DFT results

## H-covered Si(001)-2×1, strained by +1.5% in its plane, neutral Ge atom on Si's site, 2.44 nm² cell
r2SCAN+rVV10 results
remark: this method missed its lab check
ΔE_seg (L9 → L6), <0 favourable: 0.00 eV

## orthorhombic Ga₂Mg (Pbam), r2SCAN structure, axes c < a < b
LAK + Boltzmann transport with a constant mean free path results
remark: the same calculation in r2SCAN missed its lab check; so anisotropic that a polycrystal's value can lie far from the mean
ordinary R_H at 295 K (H ∥ a, low-field limit, negative if electron-like): 0.628 ×10⁻¹⁰ m³/C
low-field Hall coefficient R_0 for H ∥ b at T = 295 K: -1.10 ×10⁻¹⁰ m³/C
ordinary Hall coefficient R_0 in the low-field limit (T = 295 K, H ∥ c, negative for electrons): 8.37 ×10⁻¹⁰ m³/C
ordinary ⟨R_H⟩ (295 K, B → 0, orientation average): 2.63 ×10⁻¹⁰ m³/C

## non-crystalline In–Ga–Zn oxide with [In]:[Ga]:[Zn] = 1:3:6, Zn atom (bonded to 4 O; 3.49 Å from the defect) at an O vacancy holding two H (charge 0; as two H on metals; the missing O was bonded to 1 In, 1 Ga and 2 Zn; nearest metals Ga at 1.8 Å, Zn at 1.8 Å, Zn at 2.5 Å, In at 2.9 Å and Zn at 3.5 Å)
r2SCAN meta-GGA results
remark: not checked against measurements; a learned potential made the glass; includes a lasting rearrangement of the glass; with the core hole its sign may differ
ΔE_B(Zn 1s, initial state) with respect to the pristine-film Zn average: 0.01 eV
initial-state Zn 1s core-level binding energy shift relative to the same atom in the defect-free structure: 0.09 eV

## third transition state for In–Sb bond cleavage in InCl₂(H₂O)-SbH₂ (InSb cluster model) by HF in water, 3 further explicit waters, etchant at 1 mol/L, a path on which the metal first binds the new group; at this point: In-Sb breaks
B3LYP-D4/C-PCM results
remark: the vibrations don't confirm a saddle
d(In–Sb) for the bond to the leaving group: 3.935 Å
imaginary frequency (absolute value): 20 1/cm